Sr₂MgWO₆ (space group C2/m)
functional: r2SCAN
average Bader volume of Sr: 15.8 Å³
average Bader volume of Mg: 4.5 Å³
average Bader volume of W: 8.3 Å³
average Bader volume of O: 13.2 Å³

YScGa₄ (space group Immm)
functional: r2SCAN
volume-specific absorption cross-section σ_abs/V of a small sphere in H₂O (400–700 nm): 13 μm²/μm³
volume-specific absorption cross-section σ_abs/V of a small sphere in H₂O (700–1350 nm): 6.4 μm²/μm³